Computed values

## Pb2GdAl3O8 (Pn-3m)
r2SCAN and HSE06 results
strongest IR peak position: 330 cm⁻¹
infrared intensity I_IR of the strongest IR-active phonon: 4501 km/mol
IR intensity summed over all modes: 9714 km/mol
highest polar longitudinal optical phonon frequency: 953 cm⁻¹

## Hg2BeTe3 (Cmc21)
r2SCAN+rVV10 and r2SCAN results
strongest IR peak position: 426 cm⁻¹
infrared intensity I_IR of the strongest IR-active phonon: 302 km/mol
IR intensity summed over all modes: 1292 km/mol
highest polar longitudinal optical phonon frequency: 450 cm⁻¹

## Bi3In5S12 (C2/m)
r2SCAN results
strongest IR peak position: 120 cm⁻¹
infrared intensity I_IR of the strongest IR-active phonon: 2171 km/mol
IR intensity summed over all modes: 12002 km/mol
highest polar longitudinal optical phonon frequency: 339 cm⁻¹

## Eu(SeO3)Cl (Pnma)
r2SCAN and HSE06 results
strongest IR peak position: 698 cm⁻¹
infrared intensity I_IR of the strongest IR-active phonon: 1193 km/mol
IR intensity summed over all modes: 4206 km/mol
highest polar longitudinal optical phonon frequency: 891 cm⁻¹

## Ba6Fe8S15 (I4/m)
r2SCAN and PBEsol+U results
strongest IR peak position: 254 cm⁻¹
infrared intensity I_IR of the strongest IR-active phonon: 2409 km/mol
IR intensity summed over all modes: 9892 km/mol
highest polar longitudinal optical phonon frequency: 386 cm⁻¹

## InSnVF6 (P1)
r2SCAN+U+rVV10 and HSE06 results
strongest IR peak position: 491 cm⁻¹
infrared intensity I_IR of the strongest IR-active phonon: 499 km/mol
IR intensity summed over all modes: 3317 km/mol
highest polar longitudinal optical phonon frequency: 605 cm⁻¹

## CaSb4Te7 (P-3m1)
r2SCAN+rVV10 and r2SCAN results
strongest IR peak position: 62 cm⁻¹
infrared intensity I_IR of the strongest IR-active phonon: 3397 km/mol
IR intensity summed over all modes: 8268 km/mol
highest polar longitudinal optical phonon frequency: 228 cm⁻¹

## GeWF6 (R-3)
r2SCAN+U and HSE06 results
strongest IR peak position: 417 cm⁻¹
infrared intensity I_IR of the strongest IR-active phonon: 1310 km/mol
IR intensity summed over all modes: 3974 km/mol
highest polar longitudinal optical phonon frequency: 601 cm⁻¹

## Cs2ZrSe3 (Cmcm)
r2SCAN+rVV10 and r2SCAN results
strongest IR peak position: 169 cm⁻¹
infrared intensity I_IR of the strongest IR-active phonon: 702 km/mol
IR intensity summed over all modes: 1169 km/mol
highest polar longitudinal optical phonon frequency: 308 cm⁻¹

## K2SbF5 (Cmcm)
r2SCAN results
strongest IR peak position: 365 cm⁻¹
infrared intensity I_IR of the strongest IR-active phonon: 476 km/mol
IR intensity summed over all modes: 1793 km/mol
highest polar longitudinal optical phonon frequency: 571 cm⁻¹

## dibasic lead sulfate (Pb3O2(SO4)) (P21/m)
r2SCAN+rVV10 and r2SCAN results
strongest IR peak position: 1137 cm⁻¹
infrared intensity I_IR of the strongest IR-active phonon: 1253 km/mol
IR intensity summed over all modes: 7763 km/mol
highest polar longitudinal optical phonon frequency: 1182 cm⁻¹

## TeO3 (C2/m)
r2SCAN+rVV10 and r2SCAN results
strongest IR peak position: 552 cm⁻¹
infrared intensity I_IR of the strongest IR-active phonon: 714 km/mol
IR intensity summed over all modes: 2258 km/mol
highest polar longitudinal optical phonon frequency: 726 cm⁻¹

## BaTi6O13 (P-1)
r2SCAN results
strongest IR peak position: 216 cm⁻¹
infrared intensity I_IR of the strongest IR-active phonon: 2295 km/mol
IR intensity summed over all modes: 36390 km/mol
highest polar longitudinal optical phonon frequency: 864 cm⁻¹

## Cu2Ge3O8 (C2/m)
r2SCAN and HSE06 results
strongest IR peak position: 446 cm⁻¹
infrared intensity I_IR of the strongest IR-active phonon: 2636 km/mol
IR intensity summed over all modes: 8437 km/mol
highest polar longitudinal optical phonon frequency: 749 cm⁻¹

## TaPtAl (F-43m)
r2SCAN results
strongest IR peak position: 182 cm⁻¹
infrared intensity I_IR of the strongest IR-active phonon: 602 km/mol
IR intensity summed over all modes: 786 km/mol
highest polar longitudinal optical phonon frequency: 296 cm⁻¹

## SiO2 (Cmc21)
r2SCAN results
strongest IR peak position: 1095 cm⁻¹
infrared intensity I_IR of the strongest IR-active phonon: 572 km/mol
IR intensity summed over all modes: 2403 km/mol
highest polar longitudinal optical phonon frequency: 1270 cm⁻¹